Computed values

* epsilon-InSe (#187), Nb substitutional on Se (NbSe) (site 2 of 2), 1 out of 16: r2SCAN+rVV10 (remark: doubtful: the moment doesn't fit the electron count, so bands are partly filled on this k-mesh) net magnetic moment of the simulation cell (spin only) 0.778 Bohr magnetons, highest spin moment of any atom 0.734 Bohr magnetons
* tetragonal ScCoBN (#129), neutral Co-on-Sc antisite defect (CoSc), 32-atom supercell: HSEsol (remark: doubtful) net magnetic moment of the simulation cell (spin only) 4.707 Bohr magnetons